pristine Cu(111), reaction C2H5S2* → C2H5S* + S* at a full inhibitor layer of 1,2-ethanedithiol (bound by ethanedithiol → C2H5S2* + ½ H2; 6.1 per nm²), 1.48 nm² cell by r2SCAN+rVV10 (remark: a surface atom is also pulled from its site) => S–C separation at the saddle point for the bond that breaks 2.34 Å, lower bound on the imaginary frequency along the reaction coordinate at the transition state 240 1/cm
pristine Ru(0001), reaction C2H5S* → C2H5* + S* at a full inhibitor layer of diethyl disulfide (bound by Et2S2 → 2 C2H5S*; 2.5 per nm²), 1.57 nm² cell by r2SCAN+rVV10 => S–C separation at the saddle point for the bond that breaks 2.25 Å, lower bound on the imaginary frequency along the reaction coordinate at the transition state 270 1/cm, ZPE correction to the barrier -0.06 eV